Simulation summary

GaGeO3 (space group P-31m), -2.4% uniaxial strain along [11-20]
functional: DD-PBE0
computed smallest direct gap: 5.117 eV

delafossite YCuO2 (space group R-3m), uniaxially strained by +2% along [11-20]
functional: r2SCAN
lowest optical phonon at the zone centre (negative if imaginary): 125.3 cm⁻¹
mean electronic relative permittivity: 4.621
long-wavelength refractive index (mean over directions): 2.150